DFT results

## amorphous ternary oxide containing indium and zinc in a mole ratio of 1 to 3, O atom (of a hydroxyl; neighbours Zn at 2.09 Å (which has 4 O), In at 2.19 Å (6 O), In at 2.34 Å (6 O); H at 0.986 Å; 0.99 Å from the defect) at interstitial H (charge +1; as a hydroxyl; nearest metals Zn at 2.4 Å, Zn at 2.4 Å, Zn at 2.6 Å, In at 2.6 Å and In at 2.9 Å), broadening of 1 eV, energy axis shifted so the ZnO peak matches experiment
r2SCAN with a full core hole results
remark: such values missed their lab check; a learned potential made the glass
O K-edge absorption onset at a cross section of 0.25 Mb: 533.53 eV
O K-edge XAS intensity-weighted average energy (IWAE, 528–548 eV): 539.24 eV
energy of the 1st of 2 peaks in the oxygen K-edge X-ray absorption spectrum: 535.7 eV
O K-edge absorption peak energy (2nd of 2 peaks): 539.0 eV

## ferroelectric Pca2_1 HfO₂(001) film sandwiched between Ti-terminated TiN(111) electrodes under short-circuit conditions, 8 cation planes thick, rock-salt TiN strained to fit the film, abrupt single-domain model, polarization counted from cubic fluorite, with 1/2 O removed and 1/2 F added for each outermost cation at its top interface, polarized toward the top interface
TASK on r2SCAN+rVV10 geometries results
remark: not checked against measurements
change in electron barrier height at the top interface relative to the stoichiometric interface: -0.36 eV

## orthorhombic Si2 Ti1 in Cmcm, cobalt on the titanium site (Co_Ti)
r²SCAN results
remark: not checked against measurements
dissolution energy of Co with elemental bulk Co and Ti as reference states: 2.72 eV

## parallel-aligned MgBr₂ homobilayer with AbC/AbC registry, atomic planes listed from the bottom, A/B/C for anions and a/b/c for cations
HSE06 on r2SCAN+rVV10 geometries results
remark: not checked against measurements
calculated energy gap: 5.92 eV

## amorphous mixed oxide of indium, gallium and zinc in the atomic proportions 2:1:2, O atom (bonded to 1 In, 1 Ga and 1 Zn at 1.85 to 2.07 Å), defect-free, melt-quenched sample 6
LAK on r2SCAN geometries results
remark: such values missed their lab check; a learned potential made the glass
NQCC C_Q for ¹⁷O: 4.70 MHz

## Al(N(CH₃)₂)2F surface species on the Al-terminated (101̄1) facet of Ni₂Al₃
RPBE//rev-vdW-DF2 results
remark: the same calculation in rev-vdW-DF2 missed its lab check
E_ads (negative if bound): -1.93 eV
ΔE_form, energy zero set by solid Al and CH₄, NH₃, HF and H₂ gases: 1.05 eV

## decomposition of SiH₃Cl* to SiH₃* + Cl* on Ni/Si-terminated NiSi(111) preloaded with 1.9 (Cp)/nm², surface cell area 1.54 nm²
harmonic transition-state theory on rev-vdW-DF2 results
remark: this method missed its lab check on clean surfaces' barriers; an adsorbed state may be short-lived
decadic logarithm of the forward rate coefficient in s⁻¹ at 200 °C: 10.4
decadic logarithm of the forward rate coefficient in s⁻¹ at 300 °C: 10.7
decadic logarithm of the forward rate coefficient in s⁻¹ at 400 °C: 10.9

## Hf1 O4 Zr1 in Pc, nitrogen on the oxygen site (N_O), on the O sublattice with 2 Hf and 1 Zr neighbours, average bond length 2.11 Å, total magnetization 1 μB for q = +2 and 0 μB for q = +1, in a metastable structure at q = +2
HSE results
remark: the host also self-traps holes; from an extrapolated curve; such barriers missed their lab check, and real ones can be far lower
classical hole-capture energy barrier from the crossing of the configuration-coordinate curves, initial charge +1: 0.02 eV